* a free-standing (101) film of 8 cation layers cut from monoclinic (P21/c) ZrO2, with 3 H2O taken up on each face per 42 Å² cell: LDA on r2SCAN+rVV10 geometries (remark: the same calculation in r2SCAN+rVV10 missed its lab check) γ_surf (mean of both faces, relative to the crystal and free H2O at 0 K) -0.2 J m⁻², adsorption energy per H₂O relative to the bare film (negative if favorable) -1.789 eV
* Co (space group P63/mmc), (10-11) surface, unreconstructed, terrace ending in a close pair of planes: r2SCAN+rVV10 on rescaled PBEsol geometries (remark: not checked against measurements) γ_surf 2.8 J m⁻²; vs measured: Co (phase not stated): mean surface energy 2.282 J/m² (high temperature, printed temperature unit doubtful)